Calculated properties

- WSi<sub>2</sub> (tungsten disilicide) [I4/mmm], substrate-free layer, 0.78 nm thick, parallel to the (001) plane, 6 atomic planes, both surfaces ending in Si 1.29 Å above the adjacent W plane as cut: PBEsol + non-self-consistent spin-orbit coupling on rescaled r2SCAN geometries g(E<sub>F</sub>), electronic density of states per atom at the Fermi level 0.714 states/(eV atom)
- ZrN (zirconium mononitride) [Fm-3m], randomly distributed Zr vacancies, concentration 6% on the zirconium sublattice, 2.9 per 100 sites overall: DFT-PBEsol g(E<sub>F</sub>), electronic density of states per atom at the Fermi level 0.30 states/(eV atom)